Computed values

LiTl2BiBr6 [P21/c]; r²SCAN+rVV10; average Bader charge of Li 0.91 e; average Bader charge of Tl 0.71 e; average Bader charge of Bi 1.53 e; average Bader charge of Br -0.64 e
Sc5Mg3 [P4/mmm]; r²SCAN; formation energy from the elements -0.03 eV per atom
NbW3Mo8 [Cmmm]; r²SCAN; formation energy from the elements -0.03 eV per atom
BaCuScS3 [Cmcm]; r²SCAN; size of the Cu NMR quadrupolar coupling C_Q 4.42 MHz; frequency of the uppermost Cu NQR line 2.26 MHz; EFG V_zz (Sc) 0.92 ×10²¹ V/m²; EFG asymmetry (Sc) 0.29; size of the Sc NMR quadrupolar coupling C_Q 4.92 MHz; frequency of the uppermost Sc NQR line 1.04 MHz
BaPtAuAl5 [Imm2]; r²SCAN; ρλ along the worst axis 23.1 ×10⁻¹⁶ Ω m²
Ba2CuO3 [Immm]; r²SCAN; hole effective mass along [010] 0.23 m_0; hole effective mass along c 6.9 m_0; m_h* along a 29 m_0
C10H12AgF4N2NbO3 [Cmme]; r²SCAN+rVV10; electron effective mass along c 0.59 m_0; electron effective mass m_e* along the b direction 9.7 m_0
Ti2Ga3 [P4/m]; r²SCAN; elastic stiffness constant C11 209 GPa; elastic stiffness constant C12 67.0 GPa; elastic stiffness constant C13 80.2 GPa; elastic stiffness constant C33 199 GPa; elastic stiffness constant C44 103 GPa; elastic stiffness constant C66 67.1 GPa
Li4ScIn3Si8O24 [P2]; r²SCAN; volume per atom 11.2 Å3/atom
ZnCr2GeO6 [R3]; r²SCAN+U shifted to the HSE06 gap; refractive index n (λ → ∞) 2.08; ε_∞ 4.33; n(589 nm) 2.13; zero-frequency electronic birefringence Δn(0) 0.007; Δn(589 nm) 0.004; Abbe number (ν_d) 32
La2YGa4 [Immm]; r²SCAN; formation energy from the elements -0.71 eV per atom
Ba8Ru3N8 [C2/m]; r²SCAN; shortest Ru–N bond length 1.81 Å; shortest Ba–N bond length 2.72 Å
ScAuIn [P-62c]; r²SCAN; Sc-3d N(E_F) per eV per Sc atom 0.49; Au-5d N(E_F) per eV per Au atom 0.042; In-5s N(E_F) per eV per In atom 0.018; In-5p N(E_F) per eV per In atom 0.19
PdPtAgZn [P4mm]; r²SCAN; EFG V_zz (Zn) -1.57 ×10²¹ V/m²; EFG asymmetry (Zn) 0.00; size of the Zn NMR quadrupolar coupling C_Q 4.63 MHz; frequency of the uppermost Zn NQR line 1.39 MHz
Nb5As4 [I4/m]; r²SCAN; CIE L* 75; CIE a* 3; b* value 2; CIELAB chroma 3
ammonium hexafluorotitanate [P-3m1]; r²SCAN+rVV10; average Bader charge of N -1.13 e; average Bader charge of H 0.51 e; average Bader charge of Ti 2.53 e; average Bader charge of F -0.72 e
CaSb2S4 [C2]; r²SCAN+rVV10; formation energy from the elements -0.87 eV per atom
BiMgO2F [P4mm]; r²SCAN shifted to the HSE06 gap + spin-orbit coupling; photon energy hν at the 1 per micron onset of direct absorption 3.60 eV; calculated absorption edge offset above E_g 0.41 eV; photon energy hν at the 10 per micron onset of direct absorption 4.31 eV; direct-transition absorption coefficient α(589 nm) 0.00 per μm; η_max of an ideal 0.5 μm thick solar cell (direct transitions only) 0.7 %
La3Fe4Si4 [I-43m]; r²SCAN; largest local spin moment inside an integration sphere 2.39 Bohr magnetons; energy difference E_non-AM − E_AM between the most stable non-altermagnetic and altermagnetic orders -5.2 meV per magnetic atom
GaSn2 [C2/m]; r²SCAN; wavelength of the dip in reflectivity 650 nm; reflectance R(λ_dip) 81 %
PaPu4S5 [P-1]; r²SCAN; absolute local spin moment on Pa including SOC 0.63 Bohr magnetons; absolute local spin moment on Pu including SOC 4.67 Bohr magnetons
NiBi3 [Pnma]; r²SCAN+rVV10; volume per atom 26.1 Å3/atom
HfZr5N5 [C2/m]; r²SCAN; ε′(633 nm) -10; imaginary part of the relative permittivity at 633 nm 19
MgMn3Rh3P4 [P-6m2]; r²SCAN; formation energy from the elements -0.76 eV per atom
RbP7 [Pbcm]; r²SCAN+rVV10; electron effective mass along the a axis 1.2 m_0; electron effective mass m_e* along the b direction 2.3 m_0; electron effective mass along c 2.4 m_0
magnesium gallium selenide [P-42m]; r²SCAN+rVV10; electron band mass 0.19 m_0
Sr4AgF10 [R-3m]; r²SCAN; formation energy from the elements -3.62 eV per atom
Ni2Sn3 [P63/mmc]; r²SCAN; elastic stiffness constant C11 169 GPa; elastic stiffness constant C12 86.0 GPa; elastic stiffness constant C13 68.2 GPa; elastic stiffness constant C33 184 GPa; elastic stiffness constant C44 65.4 GPa
C13H14BrCuN3O6 [P-1]; r²SCAN+rVV10; formation energy from the elements -0.27 eV per atom
TaNi6Ga [P-6m2]; r²SCAN; size of the Ga NMR quadrupolar coupling C_Q 3.54 MHz; frequency of the uppermost Ga NQR line 1.77 MHz
Li2MnUCl8 [P2/m]; HSE06; calculated minimum vertical gap between the valence and conduction bands 3.11 eV
CuAg2Au9 [P4/mmm]; r²SCAN; free-carrier plasma energy without interband screening 7.83 eV; lowest bare plasma energy over all polarisations 7.71 eV; −ε_1/ε_2 at 633 nm 4.0; solar absorptance α_s (opaque) 20 %; visible light transmission (VLT) through a 10 nm film 55 %; hyperbolic spectral bandwidth Δ(ħω) 0.00 eV